Calculated properties

When Dy3CuGeS7 [P6_3] is calculated with r²SCAN, the largest longitudinal e is 1.77 C/m², the largest longitudinal d is 65.2 pC/N, the largest shear d is 68.8 pC/N, the size of hydrostatic d is 20.0 pC/N, the largest longitudinal g is 238 mV m/N and the largest thickness coupling k2 is 24.9 %. When GaWMoO6 [Pc] is calculated with r2SCAN+U and HSE06, the largest longitudinal e is 0.53 C/m², the largest longitudinal d is 1.6 pC/N, the largest shear d is 3.0 pC/N, the size of hydrostatic d is 1.1 pC/N, the largest longitudinal g is 6.5 mV m/N and the largest thickness coupling k2 is 0.3 %. When La6Ge2RuS14 [P3] is calculated with r²SCAN, the largest longitudinal e is 0.37 C/m², the largest longitudinal d is 10.9 pC/N, the largest shear d is 14.9 pC/N, the size of hydrostatic d is 2.6 pC/N, the largest longitudinal g is 62.1 mV m/N and the largest thickness coupling k2 is 0.9 %. We ran r²SCAN on Zn3B7O13Cl [R3c] and found that its largest longitudinal e is 0.43 C/m², its largest longitudinal d is 2.2 pC/N, its largest shear d is 4.3 pC/N, its size of hydrostatic d is 1.3 pC/N, its largest longitudinal g is 31.0 mV m/N and its largest thickness coupling k2 is 1.2 %. When AgGaSnTe4 [I-4] is calculated with r2SCAN+rVV10 and r2SCAN, the largest longitudinal e is 0.18 C/m², the largest longitudinal d is 5.3 pC/N, the largest shear d is 16.6 pC/N, the size of hydrostatic d is 0.0 pC/N, the largest longitudinal g is 45.3 mV m/N and the largest thickness coupling k2 is 0.5 %. When InGeNbO6 [P4_2nm] is calculated with r²SCAN, the largest longitudinal e is 0.77 C/m², the largest longitudinal d is 3.1 pC/N, the largest shear d is 6.8 pC/N, the size of hydrostatic d is 2.4 pC/N, the largest longitudinal g is 15.5 mV m/N and the largest thickness coupling k2 is 0.9 %. When Y6ZnGe2S14 [P3] is calculated with r²SCAN, the largest longitudinal e is 1.98 C/m², the largest longitudinal d is 84.2 pC/N, the largest shear d is 89.2 pC/N, the size of hydrostatic d is 23.3 pC/N, the largest longitudinal g is 238 mV m/N and the largest thickness coupling k2 is 26.4 %. When Ag3Sn2Ge3P6 [I-43m] is calculated with r²SCAN, the largest longitudinal e is 0.01 C/m², the largest longitudinal d is 0.1 pC/N, the largest shear d is 0.1 pC/N, the size of hydrostatic d is 0.0 pC/N, the largest longitudinal g is 0.3 mV m/N and the largest thickness coupling k2 is 0.0 %. When Na6PbO5 [I4mm] is calculated with r²SCAN, the largest longitudinal e is 0.47 C/m², the largest longitudinal d is 5.4 pC/N, the largest shear d is 4.8 pC/N, the size of hydrostatic d is 3.5 pC/N, the largest longitudinal g is 68.7 mV m/N and the largest thickness coupling k2 is 2.8 %. We ran r²SCAN on SmMg2H7 [P4_12_12] and found that its largest longitudinal e is 0.00 C/m², its largest longitudinal d is 0.0 pC/N, its largest shear d is 0.6 pC/N, its size of hydrostatic d is 0.0 pC/N, its largest longitudinal g is 0.0 mV m/N and its largest thickness coupling k2 is 0.0 %. When GeSbF5 [P1] is calculated with r2SCAN+rVV10 and r2SCAN, the largest longitudinal e is 1.23 C/m², the largest longitudinal d is 48.2 pC/N, the largest shear d is 99.5 pC/N, the size of hydrostatic d is 36.9 pC/N, the largest longitudinal g is 413 mV m/N and the largest thickness coupling k2 is 44.2 %. When Ag2HgGeS4 [Pc] is calculated with r²SCAN, the largest longitudinal e is 0.49 C/m², the largest longitudinal d is 12.3 pC/N, the largest shear d is 20.8 pC/N, the size of hydrostatic d is 2.3 pC/N, the largest longitudinal g is 97.9 mV m/N and the largest thickness coupling k2 is 2.2 %. When CoGaAlO4 [P4_1] is calculated with r2SCAN+U and HSE06, the largest longitudinal e is 0.02 C/m², the largest longitudinal d is 0.1 pC/N, the largest shear d is 0.2 pC/N, the size of hydrostatic d is 0.1 pC/N, the largest longitudinal g is 1.3 mV m/N and the largest thickness coupling k2 is 0.0 %. We ran r2SCAN and HSE06 on Y3NiAlS7 [P6_3] and found that its largest longitudinal e is 0.88 C/m², its largest longitudinal d is 9.7 pC/N, its largest shear d is 9.9 pC/N, its size of hydrostatic d is 4.6 pC/N, its largest longitudinal g is 70.3 mV m/N and its largest thickness coupling k2 is 4.9 %. We ran r2SCAN+U and HSE06 on SmFe3(BO3)4 [R32] and found that its largest longitudinal e is 0.98 C/m², its largest longitudinal d is 10.8 pC/N, its largest shear d is 25.2 pC/N, its size of hydrostatic d is 0.0 pC/N, its largest longitudinal g is 73.9 mV m/N and its largest thickness coupling k2 is 2.4 %. When C4H5LiO6 [P2_1] is calculated with r2SCAN+rVV10 and r2SCAN, the largest longitudinal e is 0.15 C/m², the largest longitudinal d is 8.4 pC/N, the size of hydrostatic d is 2.1 pC/N, the largest longitudinal g is 254 mV m/N, the largest thickness coupling k2 is 1.4 % and the largest shear thickness coupling k2 is 6.0 %. When MgGa2SnAs4 [I-42m] is calculated with r2SCAN+rVV10 and r2SCAN, the largest longitudinal e is 0.07 C/m², the largest longitudinal d is 0.8 pC/N, the largest shear d is 2.6 pC/N, the size of hydrostatic d is 0.0 pC/N, the largest longitudinal g is 6.5 mV m/N and the largest thickness coupling k2 is 0.0 %. When Li2EuGeS4 [I-42m] is calculated with r2SCAN and HSE06, the largest longitudinal e is 0.17 C/m², the largest longitudinal d is 2.9 pC/N, the largest shear d is 14.4 pC/N, the size of hydrostatic d is 0.0 pC/N, the largest longitudinal g is 33.6 mV m/N and the largest thickness coupling k2 is 0.5 %. When Cu3VTeS3 [R3m] is calculated with r²SCAN, the largest longitudinal e is 0.17 C/m², the largest longitudinal d is 3.1 pC/N, the largest shear d is 5.4 pC/N, the size of hydrostatic d is 1.7 pC/N, the largest longitudinal g is 42.9 mV m/N and the largest thickness coupling k2 is 0.5 %. We ran r2SCAN+rVV10 and r2SCAN on SrCaZnSbAs [Cmc21] and found that its largest longitudinal e is 0.51 C/m², its largest longitudinal d is 7.6 pC/N, its largest shear d is 13.3 pC/N, its size of hydrostatic d is 0.6 pC/N, its largest longitudinal g is 47.7 mV m/N and its largest thickness coupling k2 is 2.0 %. When Sr2ZnSbAs [Cmc2_1] is calculated with r2SCAN+rVV10 and r2SCAN, the largest longitudinal e is 0.55 C/m², the largest longitudinal d is 13.9 pC/N, the largest shear d is 27.7 pC/N, the size of hydrostatic d is 0.6 pC/N, the largest longitudinal g is 83.8 mV m/N and the largest thickness coupling k2 is 2.8 %. When BaGeSi3O9 [P-6c2] is calculated with r²SCAN, the largest longitudinal e is 0.06 C/m², the largest longitudinal d is 0.4 pC/N, the largest shear d is 0.8 pC/N, the size of hydrostatic d is 0.0 pC/N, the largest longitudinal g is 6.2 mV m/N and the largest thickness coupling k2 is 0.0 %. When SrAg2TeSe [P3m1] is calculated with r2SCAN+rVV10 and r2SCAN, the largest longitudinal e is 0.19 C/m², the largest longitudinal d is 6.6 pC/N, the largest shear d is 12.6 pC/N, the size of hydrostatic d is 1.8 pC/N, the largest longitudinal g is 53.6 mV m/N and the largest thickness coupling k2 is 0.4 %. We ran r2SCAN and HSE06 on RuSbO4 [I41md] and found that its largest longitudinal e is 0.11 C/m², its largest longitudinal d is 0.5 pC/N, its largest shear d is 1.2 pC/N, its size of hydrostatic d is 0.2 pC/N, its largest longitudinal g is 5.1 mV m/N and its largest thickness coupling k2 is 0.0 %. When half-Heusler LiZnN is calculated with r²SCAN, the largest longitudinal e is 0.36 C/m², the largest longitudinal d is 2.3 pC/N, the largest shear d is 4.0 pC/N, the size of hydrostatic d is 0.0 pC/N, the largest longitudinal g is 17.7 mV m/N and the largest thickness coupling k2 is 0.4 %. We ran r²SCAN on PbAl2O4 [Ama2] and found that its largest longitudinal e is 0.65 C/m², its largest longitudinal d is 10.9 pC/N, its largest shear d is 27.2 pC/N, its size of hydrostatic d is 2.5 pC/N, its largest longitudinal g is 98.5 mV m/N and its largest thickness coupling k2 is 3.6 %. When FeV3(PO4)6 [R3] is calculated with r2SCAN+U and HSE06, the largest longitudinal e is 0.49 C/m², the largest longitudinal d is 4.2 pC/N, the largest shear d is 8.0 pC/N, the size of hydrostatic d is 2.9 pC/N, the largest longitudinal g is 21.2 mV m/N and the largest thickness coupling k2 is 0.9 %. We ran r²SCAN on Sr2Ag2TeSF2 [P4mm] and found that its largest longitudinal e is 0.06 C/m², its largest longitudinal d is 0.9 pC/N, its largest shear d is 1.6 pC/N, its size of hydrostatic d is 0.5 pC/N, its largest longitudinal g is 7.6 mV m/N and its largest thickness coupling k2 is 0.0 %. We ran r²SCAN on Ca2ScAlS5 [Cmc2_1] and found that its largest longitudinal e is 0.86 C/m², its largest longitudinal d is 19.6 pC/N, its largest shear d is 20.2 pC/N, its size of hydrostatic d is 12.8 pC/N, its largest longitudinal g is 125 mV m/N and its largest thickness coupling k2 is 7.9 %. We ran r²SCAN on Ca4AsPO [I4mm] and found that its largest longitudinal e is 0.98 C/m², its largest longitudinal d is 9.8 pC/N, its largest shear d is 9.2 pC/N, its size of hydrostatic d is 5.5 pC/N, its largest longitudinal g is 49.6 mV m/N and its largest thickness coupling k2 is 4.3 %. We ran r²SCAN on RbCu2VS4 [Ama2] and found that its largest longitudinal e is 0.21 C/m², its largest longitudinal d is 7.7 pC/N, its largest shear d is 17.9 pC/N, its size of hydrostatic d is 1.6 pC/N, its largest longitudinal g is 97.1 mV m/N and its largest thickness coupling k2 is 1.3 %. When Ag3InAl2Se6 [I-4] is calculated with r2SCAN+rVV10 and r2SCAN, the largest longitudinal e is 0.31 C/m², the largest longitudinal d is 9.0 pC/N, the largest shear d is 20.5 pC/N, the size of hydrostatic d is 0.0 pC/N, the largest longitudinal g is 105 mV m/N and the largest thickness coupling k2 is 1.4 %.